DFT results

Tb5Tl3 in P63/mcm / DFT-r2SCAN / nearest neighbours (Tb–Tl): 3.15 Å
Al2CoSc6 in P-62m, no. 189 / DFT-r2SCAN / nearest neighbours (Sc–Co): 2.61 Å / nearest neighbours (Sc–Al): 2.99 Å
In17Ba2 in R-3m, no. 166 / DFT-r2SCAN / nearest neighbours (In–In): 3.10 Å / nearest neighbours (Ba–In): 3.80 Å
BiTi8Sb2 in C2/m, no. 12 / DFT-r2SCAN / nearest neighbours (Ti–Ti): 2.77 Å / nearest neighbours (Ti–Sb): 2.82 Å / nearest neighbours (Ti–Bi): 2.92 Å
Zn2AsO5H in Pnnm, no. 58 / DFT-r2SCAN / nearest neighbours (H–O): 0.97 Å / nearest neighbours (As–O): 1.69 Å / nearest neighbours (Zn–O): 2.01 Å
ThTl9Te6 in I4/m, no. 87 / r2SCAN+rVV10 / nearest neighbours (Th–Te): 3.13 Å / nearest neighbours (Tl–Te): 3.24 Å
CoCeTlS3 in P21/m, no. 11 / r2SCAN+rVV10 / nearest neighbours (Co–S): 2.28 Å / nearest neighbours (Ce–S): 2.74 Å / nearest neighbours (Tl–S): 3.15 Å
Sc3YC2S2 in P3m1, no. 156 / DFT-r2SCAN / nearest neighbours (Sc–C): 2.36 Å / nearest neighbours (Y–C): 2.45 Å / nearest neighbours (Sc–S): 2.67 Å
Ta2PtCu in Pmm2 / DFT-r2SCAN / nearest neighbours (Ta–Cu): 2.68 Å / nearest neighbours (Pt–Cu): 2.71 Å / nearest neighbours (Ta–Pt): 2.73 Å
IrRbO4 in C2/c, no. 15 / DFT-r2SCAN / nearest neighbours (Ir–O): 1.75 Å / nearest neighbours (Rb–O): 2.90 Å
RhNi4W in C2/m, no. 12 / DFT-r2SCAN / nearest neighbours (W–Ni): 2.53 Å / nearest neighbours (Ni–Rh): 2.54 Å
C11H14ClNO2 in P21, no. 4 / r2SCAN+rVV10 / nearest neighbours (H–O): 0.98 Å / nearest neighbours (H–N): 1.02 Å / nearest neighbours (C–H): 1.08 Å / nearest neighbours (C–O): 1.24 Å / nearest neighbours (C–C): 1.39 Å / nearest neighbours (C–Cl): 1.74 Å